Simulation summary

Formula  Symmetry  Case  Theory  Result
orthorhombic Li2GeSe3  Imm2  -  GGA-PBEsol  lowest optical phonon at the zone centre (negative if imaginary) 38.84 cm⁻¹
orthorhombic Pd5Co  Cmmm  -  EAM (force field)  lowest optical phonon at the zone centre (negative if imaginary) 118.6 cm⁻¹
tetragonal GdSeF  P4/nmm  -  GGA-PBEsol  lowest optical phonon at the zone centre (negative if imaginary) 78.47 cm⁻¹
cubic GaInCa6O2  Fm-3m  at 2 GPa  r²SCAN  lowest optical phonon at the zone centre (negative if imaginary) 46.27 cm⁻¹
trigonal GaIn2Na3O6  P-31m  +2% uniaxial strain parallel to [0001]  GGA-PBEsol  lowest optical phonon at the zone centre (negative if imaginary) 72.44 cm⁻¹; mean electronic relative permittivity 3.852; long-wavelength refractive index (mean over directions) 1.962; birefringence (extraordinary less ordinary index) -0.220
trigonal Nb2C (diniobium carbide)  P-3m1  -  GGA-PBEsol  lowest optical phonon at the zone centre (negative if imaginary) 155.3 cm⁻¹
rhombohedral SnPb3S4  R-3m  under biaxial strain of -1.2% in the (0001) plane  SevenNet-0 (machine-learned potential)  lowest optical phonon at the zone centre (negative if imaginary) -49.85 cm⁻¹
monoclinic Ag2K6IBr3  C2  -  GGA-PBEsol  lowest optical phonon at the zone centre (negative if imaginary) 29.79 cm⁻¹; mean electronic relative permittivity 3.489; long-wavelength refractive index (mean over directions) 1.868